Calculated properties

Crystal & Space group & Functional & Remark & ΔE_f [eV atom⁻¹] \\
\hline
Ag2Sc2Ba2S4TeSe & Amm2, orthorhombic & r2SCAN+D3(BJ) & doubtful: it includes the strain energy of another functional's geometry & -1.67 \\
Ga2SbS4 & I4/m, tetragonal & DFT (PBEsol) & - & -0.45 \\
HfTiVN3 & Imm2 & TM & - & -1.58 \\
AgCu2PS4 & I-42m & PET-OMAD-S+D3(BJ) (machine-learned potential) & - & -0.34 \\